compound	symmetry	method	result
K2MgSi4O10	P-1	r2SCAN	E_hull 0.0 meV/atom; cohesive energy of the solid 5.88 eV/atom; crystallographic density D_x 2.57 g cm⁻³
TiPd2Zn2In	P-3m1	r2SCAN	plasma energy ħω_p 3.34 eV; v_F,rms 3.13 ×10⁵ m/s; figure of merit ρ_0λ 15.3 ×10⁻¹⁶ Ω m²; smallest intraband plasma frequency 2.91 eV; max. plasma freq. 3.53 eV; figure of merit ρλ along the optimal transport axis 14.0 ×10⁻¹⁶ Ω m²
C4H10I3NZr	P-1	r2SCAN+rVV10	hole mass 3° off [110] 1.1 m_0; hole mass 6° off [1−10] 3.8 m_0; hole effective mass perpendicular to the ab plane 26 m_0
C7H13NO2S2	P21	r2SCAN+rVV10	2p orbital population per N atom (occupied states) 3.3; DOS-weighted average of E − E_VBM over occupied N 2p states -4.74 eV; 3p orbital population per S atom (occupied states) 4.0; DOS-weighted average of E − E_VBM over occupied S 3p states -2.19 eV
ThTc4Ge2	Cmmm	r2SCAN	CIELAB lightness L* 79; CIE a* 0.00; CIELAB b* (+ yellow, − blue) -3; C* value in CIELAB color space 3
Na2Ag3F8	P-1	r2SCAN	conduction-band effective mass 10.00 m_0
C6H6ClO2PSn	P-1	HSE06	calculated E_g^dir 4.64 eV; calculated energy gap including spin-orbit interaction 4.55 eV; calculated spin-orbit-corrected direct band-gap energy 4.64 eV
Ca6Zn5Al	Cmmm	r2SCAN	σ_abs/V for a small spherical nanoparticle in water at λ = 400–700 nm 29 μm²/μm³; σ_abs/V for a small spherical nanoparticle in water at λ = 700–1350 nm 7.9 μm²/μm³
Zr5Ru4Ga	P4/mmm	r2SCAN	reflectance (λ = 450 nm) 50 %; reflectance (λ = 550 nm) 53 %; reflectance (λ = 633 nm) 56 %; reflectance (λ = 650 nm) 56 %
Pd12Pt3Al	P4/mmm	r2SCAN	4d orbital population per Pd atom (occupied states) 9.3; DOS-weighted average of E − E_F over occupied Pd 4d states -2.71 eV; 5d orbital population per Pt atom (occupied states) 9.0; DOS-weighted average of E − E_F over occupied Pt 5d states -2.92 eV; 3p orbital population per Al atom (occupied states) 1.9; DOS-weighted average of E − E_F over occupied Al 3p states -3.96 eV
Ca6Mg2O	Fm-3m	r2SCAN	real part of the dielectric function at 633 nm -6.5; absorptive part ε_2 of the complex permittivity for 633 nm light 8.6
Zr4Ru7Si6	Im-3m	r2SCAN	mean Bader effective charge Q_B of Zr 1.75 e; mean Bader effective charge Q_B of Ru -0.82 e; mean Bader effective charge Q_B of Si -0.21 e
IrSn	P6/mmm	r2SCAN	σ_abs/V for a small spherical nanoparticle in water at λ = 400–700 nm 16 μm²/μm³; σ_abs/V for a small spherical nanoparticle in water at λ = 700–1350 nm 2.5 μm²/μm³
chalcopyrite AgAlSe2	I-42d	r2SCAN	Ag-site V_zz 4.51 ×10²¹ V/m²; Ag quadrupolar asymmetry parameter η_Q 0.00; Al-site V_zz -0.08 ×10²¹ V/m²; Al quadrupolar asymmetry parameter η_Q 0.00; size of the Al NMR quadrupolar coupling C_Q 0.283 MHz; highest pure quadrupole resonance frequency of aluminum 0.085 MHz
TlBa2O3Br	P4/nmm	r2SCAN + spin-orbit coupling	valence-band spin splitting 0.00 meV; valence-band spin-splitting coefficient α 0.00 eV Å; spin splitting Δ_CB 0.00 meV; SOC-induced spin-splitting parameter α (conduction band) 0.00 eV Å
La2BiSb	R-3m	r2SCAN+rVV10	imaginary part of the dielectric constant due to interband transitions at 0.5 eV 5.6; imaginary part of the dielectric constant due to interband transitions at 0.75 eV 12; imaginary part of the dielectric constant due to interband transitions at 1 eV 12; imaginary part of the dielectric constant due to interband transitions at 1.25 eV 13; imaginary part of the dielectric constant due to interband transitions at 1.5 eV 12; imaginary part of the dielectric constant due to interband transitions at 2 eV 9.3
Zr6PdAl	I4/mmm	r2SCAN	first-neighbor distance r(Zr–Al) 2.97 Å; first-neighbor distance r(Zr–Pd) 2.97 Å; Zr–Zr nearest-neighbor distance 3.16 Å
Ta3GaSi	Cmmm	r2SCAN	reflectance (λ = 450 nm) 47 %; reflectance (λ = 550 nm) 51 %; reflectance (λ = 633 nm) 52 %; reflectance (λ = 650 nm) 52 %
La2CuAgAs2O2	P-4m2	r2SCAN	width of the hyperbolic frequency range 0.66 eV; interband ε_2 averaged over 800–2500 nm 5.7
MnSnMoO6	P42nm	r2SCAN+U	crystallographic density D_x 6.03 g cm⁻³
ordered Ni3Sn0.75Si0.25	P4/mmm	r2SCAN	density of states at the Fermi energy including spin-orbit interaction 0.40 per eV per atom
Pt3Pb2Se2	Cmcm	r2SCAN	real part of the dielectric function at 633 nm 7.4; absorptive part ε_2 of the complex permittivity for 633 nm light 19
C3H5KN2O5	Pnnm	r2SCAN+rVV10	electron mass parallel to the c-axis 5.0 m_0; electron effective mass along the a axis 5.3 m_0; electron mass parallel to the b-axis 27 m_0
C8H8CuN14O4	P21/c	r2SCAN+rVV10 shifted to the HSE06 gap	refractive index extrapolated to infinite wavelength 1.68; high-frequency dielectric constant ε_∞ 2.82; RI at 589 nm 1.70; long-wavelength birefringence 0.353; optical birefringence at 589 nm 0.373; reciprocal dispersive power 46
Ba2ScWO6	C2/m	HSE06	magnitude of the largest W magnetic moment within atomic spheres 0.40 Bohr magnetons
Sr3SF3	R-3	r2SCAN	E_hull 60 meV/atom; cohesive energy of the solid 4.94 eV/atom; crystallographic density D_x 3.79 g cm⁻³
Y3PdZn3Si2	P-62m	r2SCAN	CIELAB lightness L* 74; CIE a* 3; CIELAB b* (+ yellow, − blue) -2; C* value in CIELAB color space 3
CoRhPt	I4mm	r2SCAN	incompressibility 239 GPa
WMo2Te4Se2	P3m1	HSE06	calculated band gap 0.87 eV
Rb2CuHgCl6	I4/mmm	r2SCAN+rVV10 shifted to the HSE06 gap	refractive index extrapolated to infinite wavelength 1.99; high-frequency dielectric constant ε_∞ 3.96; RI at 589 nm 2.36; long-wavelength birefringence 0.081; optical birefringence at 589 nm 0.344; photon energy hν at the 1 per micron onset of direct absorption 2.19 eV
CaLaAu2Zn2	P-3m1	r2SCAN	reflectance (λ = 450 nm) 54 %; reflectance (λ = 550 nm) 55 %; reflectance (λ = 633 nm) 60 %; reflectance (λ = 650 nm) 61 %
Y3WC3	Cmcm	r2SCAN	worst-axis resistivity scaling figure of merit ρ_0 × λ 80.5 ×10⁻¹⁶ Ω m²; spin polarisation of the current 23 %